{"compound": "clean NiSi(010) (Pnma setting, b the shortest axis)", "system": "Cl atom (in Cl4W; bonded to W, and to Si of the surface) of reacted WCl5 (split into Cl4W (on Ni and Si) and Cl (on Si)), areal coverage of 0.89 per square nanometer", "method": "r2SCAN ΔSCF on r2SCAN+rVV10 geometries", "remark": "not checked against measurements; the thin slab distorts; the surface is metastable, as it has a lower form; other products may be lower", "ΔBE(Cl 2p3/2) vs. Cl bonded to H in HCl(g) (adsorbate-free surface work function Φ added) [eV]": -3.56, "Cl 2p3/2 BE shift, initial-state part (adsorbate-free surface WF added, reference: Cl bonded to H in gas-phase HCl) [eV]": 0.43, "electronic relaxation part of the work-function-corrected chlorine 2p3/2 XPS shift vs. Cl attached to H in HCl vapour (Φ of the adsorbate-free surface added) [eV]": -3.99}
{"compound": "bare wurtzite ZnO(10-10)", "system": "B atom (in BCl2; bonded to 2 Cl, and to O of the surface) of reacted BCl3 (split into BCl2 (on O and Zn) and Cl (on Zn)), coverage 0.75 per nm²", "method": "r2SCAN ΔSCF on r2SCAN+rVV10 geometries", "remark": "not checked against measurements; other products may be lower", "B 1s XPS shift due to initial-state effects, relative to B with 3 bonded Cl neighbors in BCl3 vapor [eV]": -0.09}
{"compound": "low-density non-crystalline InGaZnO4 (mass density 5.24 g/cm³)", "system": "H atom (neighbours Ga at 1.59 Å (which has 3 O), Zn at 1.81 Å (2 O); nearest O at 2.75 and 2.79 Å) at an O vacancy with one H 2.5 Å away (charge -1; as H on metal; the missing O was bonded to 1 In and 2 Zn; the metals nearest to the vacant site are Zn at 1.2 Å, In at 1.9 Å, Zn at 2.8 Å, Ga at 3.1 Å and Ga at 3.4 Å)", "method": "r²SCAN", "remark": "such values missed their lab check, which had only other elements; a learned potential made the glass; metals trap two of the electrons, and in HSE06 such forms are almost never as stable as charge +1", "²H NMR quadrupolar coupling parameter C_Q [MHz]": 0.066, "asymmetry ηQ of the quadrupole coupling tensor": 0.44}
{"compound": "Ga-Zn-O in the amorphous phase (Ga:Zn at. ratio 5:1)", "system": "O atom (bonded to 2 Ga and 1 Zn; 3.18 Å from the defect) at an O vacancy holding one H (charge +1; as H on metal; the missing O was bonded to 3 Ga; nearest metals Ga at 1.6 Å, Ga at 1.9 Å, Ga at 3.0 Å, Ga at 3.2 Å and Ga at 3.6 Å)", "method": "r²SCAN", "remark": "such values missed their lab check; a learned potential made the glass; includes a lasting rearrangement of the glass; the sign means little, as η is near 1", "C_Q(¹⁷O) [MHz]": 5.60, "asymmetry ηQ of the quadrupole coupling tensor": 0.96}
{"compound": "acac* → CH3CCHC(CH3)O* + O* on Co/Si-terminated CoSi2(110)", "system": "acac: acetylacetonate", "method": "rev-vdW-DF2", "remark": "this method missed its lab check", "activation energy from the adsorbed reactant [eV]": 0.56}
{"compound": "the gas-phase protolysis Rh(CH2CHCHCH2)Cp + HBr → Rh(CH2CHCHCH2)Br + CpH", "method": "ωB97M-V//ωB97X-D3(BJ)", "remark": "this method missed its lab check on transition metals' reaction enthalpies", "reaction enthalpy ΔHr (298 K) [kJ mol⁻¹]": 79.0, "Gibbs free energy of reaction at 100 °C and 1 bar [kJ mol⁻¹]": 63.3, "Gibbs free energy of reaction at 200 °C and 1 bar [kJ mol⁻¹]": 59.6, "Gibbs free energy of reaction at 300 °C and 1 bar [kJ mol⁻¹]": 56.1, "Gibbs free energy of reaction at 400 °C and 1 bar [kJ mol⁻¹]": 52.8}
{"compound": "the gas-phase ion-pair formation e⁻ + Hf(iPr)(NMe2)3 → Hf(iPr)(NMe2)2⁺ (rearranged) + NMe2⁻ + e⁻", "method": "r2SCAN-D4//ωB97X-D3(BJ)", "remark": "not checked against measurements", "Eth (thermochemical, 0 K) [eV]": 8.88}
{"compound": "monoclinic ZrO2(010) between TiN(001) electrodes", "system": "O atom (bonded to 2 Zr at 1.92 to 2.07 Å and 1 Ti at 2.07 Å; 3.3 Å from the defect's centre; 2.0 Å into the monoclinic ZrO2(010) from the electrode's outer plane) at Cl on O's site (2.3 Å into the monoclinic ZrO2(010) from the electrode's outer plane) in a stack", "method": "LAK ΔSCF on r2SCAN geometries", "remark": "atoms' shifts narrowly missed their lab check; one small model of the interface; the stack has a lower, rebuilt form; includes a wider rearrangement of the stack; the stack's own moments are left out; the oxide's binding energies are probably too high", "O 1s BE (vs. EF, calibrated to one measured line) [eV]": 531.05}
{"compound": "isolated slab with 6 metal-atom layers built from bulk ferroelectric Pca21 Hf0.5Zr0.5O2 in the (111) orientation", "system": "polar axis c, Hf and Zr in alternate planes, with 1 × (OH⁻ added on the positive face and H⁺ added on the negative face), doped with 1 La for Hf and 1 interstitial H per 45 Å² cell, dopants in the outermost cation layer at the polarization's positive face", "method": "r2SCAN on r2SCAN+rVV10 geometries", "remark": "not checked against measurements", "dopant solution energy (H2O and hexagonal La2O3 consumed, monoclinic HfO2 formed) [eV per La]": -2.112}
{"compound": "vapor-phase conversion of WH3(O)F and SiH4 into WH4(O) and SiH3F by exchange of ligands", "method": "r2SCAN-D4//ωB97X-D3(BJ) (ωB97X-V for some structures)", "remark": "not checked against measurements; the saddle lies below the separated products", "298 K activation enthalpy for the singlet channel measured from the separated-reactant asymptote [kJ mol⁻¹]": 49.1}
{"compound": "adsorbate-free Ir(111)", "system": "band of the antisymmetric deformation of CH3 bonded to C (mixed with the bend of CH bonded to two C and Ru; 2 modes per cell) at the reacting site after the step Ru(EtCp)2 → C14H17Ru* + H* (Ru(EtCp)2 dissociates at a C-H bond of an ethyl's CH3), cell area 1.0 nm²", "method": "rev-vdW-DF2", "remark": "such values missed their lab check in r2SCAN+rVV10; the product may have lower forms", "ω_harm (intensity-weighted mean) [cm^-1]": 1433}
{"compound": "Ga-Zn-O in the amorphous phase (Ga:Zn at. ratio 1:1)", "system": "O atom (bonded to 2 Ga and 1 Zn; to 3 Ga without the defect; 2.01 Å from the defect) at an O vacancy (charge +2; the missing O was bonded to 1 Ga and 3 Zn; nearest metals Ga at 2.1 Å, Zn at 2.7 Å, Zn at 2.8 Å, Zn at 2.9 Å and Ga at 3.2 Å)", "method": "HSE06 on r2SCAN geometries", "remark": "such values missed their lab check; a learned potential made the glass; includes a lasting rearrangement of the glass", "C_Q(¹⁷O) [MHz]": 6.09}
{"compound": "Pt(111)/w-Al0.67Sc0.33N(0001)/Pt(111) capacitor in short circuit", "system": "8 cation planes thick, ordered alloy with zigzag chains of the rarer cation, fcc Pt strained to fit the film, single domain, with 1/3 O added for each outermost cation at its top interface, polarized toward the top interface, planes counted from the interface that the polarization points away from", "method": "r2SCAN+rVV10", "remark": "not checked against measurements; an interface reacted", "avg. cation Bader charge, cation plane no. 7 [e]": 2.23, "avg. cation Bader charge, cation plane no. 8 [e]": 2.20}
{"compound": "hydroxylated α-cristobalite SiO2(101) (single silanols, 4.9 OH/nm²)", "system": "band of the O-H stretch of OH bonded to Hf and Si (one mode per cell) at the reacting site before the step Hf-O-H* + SiMe3(NMe2) → Hf-O-SiMe3* + HNMe2 (earlier: HfCl4 binds at O-H and loses Cl as HCl, then H2O replaces the grafted group's Cl with OH, releasing HCl (three times)), cell area 1.6 nm²", "method": "PBEsol", "remark": "not checked against measurements", "IR band intensity per simulation cell (electric field along the surface normal) [km/mol]": 20}
{"compound": "beta-Ga2O3", "system": "pair made of a C-on-O substitution and a Ti-on-Ga substitution (C_O–Ti_Ga), charge 0, spin 1/2, on the Ga site with 6 O at a mean 2.00 Å and the O site with 3 Ga at a mean 1.87 Å, about Cs symmetry, nucleus: O with 3 Ga at 1.84 to 1.95 Å, 2.68 Å from the atom with the most spin", "method": "PBEsol on HSE06 geometries", "remark": "this charge is never the stable one", "¹⁷O hyperfine coupling (Axx + Ayy + Azz)/3 [MHz]": -23.9, "A_dip(¹⁷O) (A∥ = A_iso + 2A_dip) [MHz]": -9.15, "e²qQ/h for ¹⁷O [MHz]": 5.66, "net spin within the atom's Voronoi cell [electrons]": 0.060}
{"compound": "one adsorbed Cr atom on an Ag(100) substrate", "method": "r2SCAN+rVV10", "remark": "this method missed its lab check on metal adatoms", "energy of adsorption from the free atom (negative for stable adsorption) [eV]": -2.061}
{"compound": "Si_Hf near the o-phase Hf0.5Zr0.5O2(100)/amorphous SiO2 heterointerface", "system": "d = 0.1 Å from interface 1 into a-SiO2, local coordination 6 × O", "method": "r²SCAN", "remark": "one site in one model; includes a wider rearrangement of the stack; not converged with the cell's size; the same calculation in HSE06 missed its lab check", "effective correlation energy U (negative for negative-U behavior), charge state -1 [eV]": -0.97}
{"compound": "reaction Co(tmeda)Cl2* → CoCl2* + tmeda* on Co/Si-terminated CoSi(100) precovered with 10.2 H per nm²", "system": "1.56 nm² cell, tmeda: tetramethylethylenediamine", "method": "harmonic transition-state theory on r2SCAN+rVV10//rev-vdW-DF2", "remark": "the same calculation in rev-vdW-DF2 missed its lab check on clean surfaces' barriers; the barrier may be too high, as the path starts above the reactants' lowest state; the energy of spin polarization is rev-vdW-DF2's; only an estimate, as no saddle converged; the slab's lower magnetic state isn't used; may be too fast, as any rise to the separated fragments isn't counted", "log10 k_fwd (s⁻¹) at 200 °C": 5.2, "log10 k_fwd (s⁻¹) at 300 °C": 7.2, "log10 k_fwd (s⁻¹) at 400 °C": 8.5, "log10 of the reactive sticking coefficient at 300 °C, neglecting site blocking by the layer": -7.8}
{"compound": "B_Si–H complex near the interface of HfO2/SiO2 on Si0.75Ge0.25(001) strained to Si", "system": "0.0 Å into the Si0.75Ge0.25 from interface 1, its upper (001) face against SiO2", "method": "HSE06", "remark": "one site in one model; one charge is only metastable; this method missed its lab check", "ε(0/-2) − E_VBM, Si0.75Ge0.25 [eV]": 1.66}
{"compound": "solid Mg(C5Me5)(C2H12B2N)(thf) (C2H12B2N has SMILES [BH3-][N+]([BH3-])(C)C)", "system": "P21/c molecular crystal with 4 formula units in the primitive unit cell", "method": "r2SCAN+rVV10//rev-vdW-DF2", "remark": "the same calculation in rev-vdW-DF2 missed its lab check on differences between like compounds; melting and decomposition are ignored", "log₁₀(P_sat/Pa) at 25 °C": -5.6, "log₁₀(P_sat/Pa) at 125 °C": 0.2, "log₁₀(P_sat/Pa) at 175 °C": 2.2, "log₁₀(P_sat/Pa) at 225 °C": 3.7, "sublimation temperature at 1 Torr vapor pressure [K]": 447}
{"compound": "gaseous GeI", "system": "name: iodogermylidyne radical", "method": "G0W0@ωB97X-D3(BJ)//ωB97X-D3(BJ)", "remark": "not checked against measurements", "negative of the energy of occupied level 7 relative to vacuum, counted from the highest, degenerate levels grouped [eV]": 16.1, "negative of the energy of occupied level 8 relative to vacuum, counted from the highest, degenerate levels grouped [eV]": 21.3}
{"compound": "amorphous 2:1:2 indium-gallium-zinc oxide", "system": "Zn atom (bonded to 4 O at 1.91 to 2.03 Å), undefected host, quenched structure no. 7", "method": "r²SCAN", "remark": "such values missed their lab check; a learned potential made the glass", "C_Q(⁶⁷Zn) [MHz]": 28.0, "asymmetry ηQ of the quadrupole coupling tensor": 0.75}
{"compound": "wurtzite Al0.67Sc0.33N with Mg on 2.08% of the cation sites and Si on 2.08% of the cation sites", "system": "stress-free, one quasi-random Al30Sc16SiMgN48 cell, uniform polarization reversal through the layered hexagonal structure", "method": "LDA", "remark": "not checked against measurements", "polarization switching barrier [meV per formula unit]": 48.7, "energy difference between the reversed and initial states at fixed dopant positions [meV per formula unit]": 6.1, "half the switched polarization along c [μC/cm²]": 109.3}
{"compound": "bond scission of adsorbed PH2 that gives PH* and H* on platinum (111)", "method": "harmonic transition-state theory on RPBE//rev-vdW-DF2", "log10 k_fwd (s⁻¹) at 200 °C": 10.5, "log10 k_fwd (s⁻¹) at 300 °C": 10.9, "log10 k_fwd (s⁻¹) at 400 °C": 11.2, "log₁₀(k_−1/s⁻¹), reverse step, per site with θ = 1 for each reacting adsorbate, T = 300 °C": 5.4}